| crystal | case | theory | remark | result |
|---|---|---|---|---|
| hydroxylated wurtzite ZnO(0001), with 5.6 bridging OH per nm² | surface Zn atom (bonded to 3 O, and to Cl of the adsorbate; 1.3 Å below the adsorbate-free surface's top heavy atom; one of 2 alike) beside the adsorbed product of the step O-H* + HfCl4 → O-HfCl3* + HCl, coverage 0.92 per nm² | r2SCAN ΔSCF on r2SCAN+rVV10 geometries | its lab check passed, but had no case like this; the slab has an unscreened polarization field; the slab's own field lowers the top's lines by roughly 0.2 eV against the substrate's; the product may have lower forms | ΔBE(Zn 2p3/2) vs. the substrate peak 0.30 eV; initial-state contribution to the substrate-referenced zinc 2p3/2 binding-energy shift 0.25 eV |
| bare non-crystalline InGaZnO₄ | surface Zn atom (bonded to 4 O; 1.6 Å below the adsorbate-free surface's top heavy atom) beside reacted Ta(NMe2)5 (split into C8H24N4Ta (on Ga and O) and C2H6N (on Ga)), θ = 0.86 nm⁻² | PBEsol ΔSCF on r2SCAN+rVV10 geometries | its lab check passed, but had no case like this; one small patch, and a learned potential made the glass; other products may be lower | ΔBE(Zn 2p3/2) vs. the substrate peak -0.09 eV |